formula; symmetry; theory; energy relative to the P21/c structure [meV/atom]
polar orthorhombic HfO₂; Pca2₁; GGA-PBE; 29.32